Calculations on the dissociation of adsorbed Al(N(CH3)2)3I into adsorbed Al(N(CH3)2)3 and adsorbed I on Al-terminated D0₂₃-ZrAl3(110) with rev-vdW-DF2 (remark: this method puts whole depositions too far uphill) yield a reaction energy relative to isolated adsorbed species, without coadsorbate interactions of -0.69 eV.
With rev-vdW-DF2 on r2SCAN+rVV10 geometries, we obtain for the reaction Si-O + NH3 → Si-NH2 + H-O of one molecule with one Si-O bond in amorphous TiSi2O6 network (at one 1.66 Å bond of the attacked SiO4 unit, selected for low transition-state energy, the leaving O bridging 1 Si and 1 Ti at an angle of 142°) (remark: the same calculation in r2SCAN+rVV10 missed its lab check on reaction energies; a learned potential made the glass; other bonds change too; the search is unsure in glasses with a metal; counted from a lower form of the glass) an energy change on reaction, starting from the free gas and the gas-free glass (negative when favoured) of -0.11 eV.